{"formula": "free-standing Hf0.5Zr0.5O2 slab (parent phase: polar orthorhombic Pca21, orientation: (100), cation layers: 6)", "case": "polar axis c, Hf and Zr in alternate planes, with 1 × (O replaced by 2 Cl) on each face per 26 Å² cell", "xc": "r²SCAN+rVV10", "remark": "not checked against measurements; the k-mesh can miss a band edge", "electron affinity of the positive polar surface [eV]": 4.19}
{"formula": "5-cation-layer free-standing R3 HfO2(111) slab", "case": "indexed on a 5.1 × 5.1 × 5.1 Å cell, with 4 H2O taken up on each face per 44 Å² cell, faces named by its polarization as cut", "xc": "one-shot HSE06 on r²SCAN+rVV10 orbitals and geometries", "remark": "not checked against measurements; the film left that phase as it relaxed, and what it became depends on the search; some molecules are loosely bound and turn easily; sensitive to the arrangement of H; the k-mesh can miss a band edge", "electron affinity of the positive polar surface [eV]": 1.24, "calculated bandgap (counting any surface states) [eV]": 6.42}